Calculated properties

Within PW91, CFe4 (Pm-3m) is found to have a magnetic moment per atom of 1.5 μB/atom.
AsLiMg (P4/nmm) was studied in GGA-PBEsol, where its atomic volume equals 17 Å3/atom.
orthorhombic tridymite (O2Si) (C222_1) (+2% biaxial strain in the (001) plane, other dimensions held) was studied in non-SCC DFTB (tight binding), where its total energy per atom referenced to zero strain equals 2.666 meV atom⁻¹ and its average in-plane stress (tensile positive) equals 1.551 GPa.
NiPdSi2 (P2_1) (+3% biaxial strain in the (100) plane) was studied in r²SCAN, where its calculated energy band gap equals 0.0 eV.
Within GGA-PBE, CGeSi2 (R3m) is found to have an atomic volume of 15 Å3/atom.
Within GGA-PBEsol, AlCo (P6_3/mmc) is found to have a N(E) within ~0.2 eV of EF of 0.816 states/eV per atom, a spin polarisation near the Fermi level of -22.81 %, a largest single-site spin moment (m_max) of 0.584 μB, an orientationally averaged unscreened plasma frequency of 5.415 eV, an unscreened plasma energy in the basal plane of 4.427 eV and an unscreened plasma frequency along c of 6.984 eV.
Within rev-vdW-DF2, CdSnS2 (P4mm) (remark: doubtful) is found to have a N(E) within ~0.2 eV of EF of 0.132 states/eV per atom.
Within rev-vdW-DF2, Mo2STe3 (Imm2) is found to have an atomic volume of 24 Å3/atom.